- H-covered InP(001)-2×2, reaction GaCl(g) → GaCl* (adsorption of a growth species), one H on each dimer, 1.39 nm² cell: r2SCAN+rVV10 shortest bond from the adsorbed Ga to the surface's P 2.66 Å, Hirshfeld charge of the adsorbed Ga atom 0.17 e, Hirshfeld charge of the adsorbed Cl atom -0.25 e